WMoO6 (P4cc), +1.5% uniaxial strain along [001] / AM05 (remark: doubtful) / average electron effective mass 0.23 m0
WSnO5 (#26), -1% uniaxial strain along [001] / DFT-r2SCAN / average electron effective mass 1.50 m0
cubic BaTiO3 (Pm-3m), +2% uniaxial strain along [001], other dimensions held / DFT-PBEsol / average electron effective mass 0.56 m0 [experimental value: unstrained BaTiO3 (phase not stated): electron mass 10 m_e (smallest effective mass, slightly oxygen-deficient)]
PbSnCdCl6 (#149) / DFT-r2SCAN / average electron effective mass 0.39 m0
Al5P4As (Cm) / WC (remark: doubtful) / average electron effective mass 0.31 m0
ordered AlP0.25As0.5Sb0.25 (#156) / revPBE+D3(BJ) / average electron effective mass 0.22 m0
Ag2PbO2 (#141) / DFT-r2SCAN / average electron effective mass 0.32 m0
VCd2AsO7 (#12), C2/m order with 100% unlike pairs / DFT (LDA) / average electron effective mass 1.86 m0
fluorite ZrO2 / DFT-PBEsol / average electron effective mass 0.76 m0
Ge2CO2 (#119) / PBE+D3 / average electron effective mass 0.28 m0
ordered Mg0.2Cd0.8Se0.4Te0.6 (#119), +1.5% uniaxial strain along [110] / DFT-PBEsol / average electron effective mass 0.07 m0
ordered ZnTe0.75S0.25 (#8), +3% uniaxial strain along [010], other dimensions held / DFT-PBEsol / average electron effective mass 0.11 m0
AlBN2 (#156) / AM05 / average electron effective mass 0.49 m0
TaLiTeO6 (#74) / DFT-PBEsol / average electron effective mass 0.63 m0
ZnCdMgO3 (#156), -1% biaxial strain in the (0001) plane / DFT-PBEsol / average electron effective mass 0.20 m0
TaZrGaO6 (#102), at 7.5 GPa / mBJ / average electron effective mass 1.31 m0
SnZrPb2O6 (#107) / DFT-PBEsol / average electron effective mass 0.32 m0
La2YAl3O9 (P-3m1), -0.8% uniaxial strain along [11-20] / AM05 / average electron effective mass 0.51 m0
ZrSiC2 (#8) / optB86b-vdW (remark: doubtful) / average electron effective mass 1.84 m0
ordered W0.75Mo0.25O3 (#25), -1.6% biaxial strain in the (001) plane / DFT-PBE (remark: doubtful) / average electron effective mass 0.25 m0
Bi2AlFeO6 (R3) / mBJ (remark: not the ground state) / average electron effective mass 3.42 m0
HfSiO4 (#141), +2.4% uniaxial strain along [100] / DFT-PBEsol (remark: doubtful) / average electron effective mass 3.09 m0
AlNa3CSe (#46), -2% biaxial strain in the (001) plane / WC / average electron effective mass 0.17 m0
AlY3Sc3N7 (#8) / DFT-r2SCAN / average electron effective mass 0.26 m0